DFT results

* tetragonal Fe2Ni9Si [#123]: PBEsol+DMFT largest lasting moment of a d shell in the paramagnet 2.566 μB, largest instantaneous moment of a d shell 2.778 μB
* trigonal MnCu4In3 [#156]: PBEsol+DMFT largest lasting moment of a d shell in the paramagnet 3.875 μB, largest instantaneous moment of a d shell 3.963 μB